1. clean Ru(0001) surface, surface Ru atom (bonded to 9 Ru, and to C of the adsorbate; 0.2 Å above the adsorbate-free surface's top heavy atom) beside intact adsorbed 1,3-dimethylimidazol-2-ylidene, at a coverage of 0.99/nm²: RPBE ΔSCF on r2SCAN+rVV10 geometries (remark: its lab check passed, but had no case like this) core-level Ru 3d5/2 binding energy (from the Fermi level, calibrated to one measured line) 279.84 eV, core-level Ru 3d5/2 binding-energy shift (relative to the substrate's own line) -0.15 eV
2. pristine RuAl (110) facet, surface Ru atom (bonded to H, 6 Al and 4 Ru, and to Si of the adsorbate; 0.1 Å above the adsorbate-free surface's top heavy atom; one of 4 alike) beside reacted Si2H6 (split into 2 × SiH (on Ru) and 4 × H (on Ru)), at a coverage of 1.00/nm²: r2SCAN ΔSCF on r2SCAN+rVV10 geometries (remark: its lab check passed, but had no case like this; its calibration, in a metal, may not carry over; other products may be lower) core-level Ru 3d5/2 binding energy (from the Fermi level, calibrated to one measured line) 279.04 eV